Computed values

orthorhombic calcium silicon nitride, V_N, 8c site (0.2, 0.57, 0.41)
functional: DD-RSH-CAM
remark: further charges may be stable
(3+/+) level relative to the valence band maximum: 1.83 eV
(3+/+) level's depth below the conduction band minimum: 3.63 eV
(+/0) level relative to the valence band maximum: 4.03 eV
donor ionization energy (+/0): 1.42 eV
acceptor ionization energy (0/-): 4.04 eV
(0/-) level's depth below the conduction band minimum: 1.42 eV

polar orthorhombic hafnium dioxide, diffusion of interstitial Ni, doubly positive, unpaired electrons: 2
functional: CCSD(T) embedded in RPA+
remark: The program warned of embedding_open_shell_cut; this method missed its lab check
barrier height for migration in the [0 0 1] direction: 2.38 eV

Ag4HgGe2S7 in Cc, Hg on Ag's site, site 4a at 0.06 0.28 0.36
functional: r2SCAN with HSE06 band edges
(+/0) level relative to the valence band maximum: 1.61 eV
donor ionization energy (+/0): 0.01 eV

molybdenite (molybdenum(IV) sulfide) in P63/mmc, #194, V_S
functional: hybrid DFT (HSE06)
remark: The perfect crystal gains by a distortion that a defect or a carrier set off in another calculation, so it is probably unstable at 0 K, and these numbers are for the undistorted form
acceptor ionization energy (0/-): 0.86 eV
(0/-) level's depth below the conduction band minimum: 0.49 eV

Ag2SnTeSe2 in Cmc21, #36, Al_Sn
functional: r2SCAN+rVV10 with HSE06 band edges
acceptor ionization energy (0/-): 0.07 eV
(0/-) level's depth below the conduction band minimum: 0.68 eV

CaAl2O4 (calcium monoaluminate) in P21/m, #11, Al_Ca
functional: r2SCAN with HSE06 band edges
N_unpaired (q = +1): 0.00
N_unpaired (q = 0): 1
N_unpaired (q = -1): 0.00
N_unpaired (q = -2): 1

Sr4ZrTi3O12(001) in P4/mmm, #123, SrO termination above TiO2, SrO, TiO2, SrO and TiO2, from the bulk band edges
functional: DFT (r2SCAN)
electron affinity: 1.57 eV

ZnBeTe2 in Pmn21, Mn on Zn's site
functional: r2SCAN+rVV10 with HSE06 band edges
0–0 transition energy for hole capture starting from charge state -1: 2.38 eV
lattice reorganization energy λ (h⁺ capture, initial q = -1): 0.06 eV
PL peak position for radiative hole capture by the -1 charge state: 2.32 eV
full width at half maximum of the emission band at 300 K for hole capture at charge -1: 0.13 eV